Se at the I position in NiBrI (R3m) (sublattice concentration 1/8) was studied in PBE+D3(BJ), where its lattice constant a equals 3.735 Å, its lattice constant c equals 18.26 Å, its mean distance from the doped site to its 3 nearest neighbours equals 2.417 Å and its change in volume per atom equals -2.595 %.
The (11-20) surface of KSbO3 (R-3) (11.0 Å film) was studied in PBE, where its ionization potential equals 6.26 eV.
The (100) surface plane of MoGeSi (I4mm) (slab thickness = 4.9 Å) was studied in PBEsol, where its density of states within about 0.2 eV of the Fermi level equals 0.606 states/eV per atom.
Within PW91, NaNCO (R3m) is found to have a theoretical widest gap near the Fermi level of 4.503 eV and a theoretical gap between filled and empty levels of 4.503 eV.
Within PBEsol, Ge at the Al position in NiAl$_2$ (P$\bar{3}$m1) (sublattice concentration 1/18) is found to have a density of states within about 0.4 eV of the Fermi level of 0.431 states/eV per atom.
Within r2SCAN, Pt substituting for Ni (next to 8 Ni and 4 Si) in Ni6GaSi (P4/mmm) (16.7% Pt) is found to have a net spin moment of the cell of 1.311 μB and a largest spin moment on one atom of 0.335 μB.
A sheet of WMoS2Se2 (Cm) (1 layer) was studied in HSE06@PBE, where its electron affinity equals 3.54 eV.
Within HSE06, Sn at the Al position in ScGa$_2$AlN$_4$ (P$\bar{4}$2m) (sublattice concentration 1/4) (remark: doubtful: the moment doesn't fit the electron count, so bands are partly filled on this k-mesh) is found to have a theoretical widest gap near the Fermi level of 2.828 eV, a theoretical gap between filled and empty levels of 0.000 eV, a net spin moment of the cell of 0.750 μB and a largest spin moment on one atom of 0.071 μB.
Within HSEsol, the (0001) surface plane of 4H-Ge (H-capped slab of thickness 6.7 Å) is found to have a theoretical band gap of 1.22 eV.
Within rev-vdW-DF2, WMoO$_6$ (Pm) (remark: doubtful) is found to have a mean electron effective mass of 0.74 electron masses.
Within PBE, the (001) surface plane of rock-salt KF (slab thickness = 5.4 Å) is found to have a mean distance to the nearest neighbour of 2.657 Å, a distance between the film's outermost nuclei of 2.698 Å and a shortest distance between two atoms of 2.657 Å.
Within PBEsol, GeSi3 (Imm2) is found to have a formation energy of 0.02 eV per atom.
Within HSE06@PBE, a neutral N self-interstitial in α-Ge$_3$N$_4$ (28-site supercell) is found to have a theoretical widest gap near the Fermi level of 2.080 eV, a theoretical gap between filled and empty levels of 2.080 eV, a net spin moment of the cell of 1 μB and a largest spin moment on one atom of 0.177 μB.
A neutral Al vacancy in wurtzite AlAs (P63mc) (72-atom cell) was studied in PBE+D3 (remark: doubtful), where its net spin moment of the cell equals 0.270 μB and its largest spin moment on one atom equals 0.102 μB.
Within PBEsol, AuAlS$_3$ (Cc) is found to have a volume of 19.4 Å³ per atom.
ZrSnSiGeO$_8$ (Pmmm) was studied in rigid-ion Morse (force field) (remark: doubtful: the cell and its end members may not have kept one structure), where its energy of mixing from Sn2SiGeO8 and Zr2SiGeO8 in the Pmmm structure equals -8.960 meV/atom.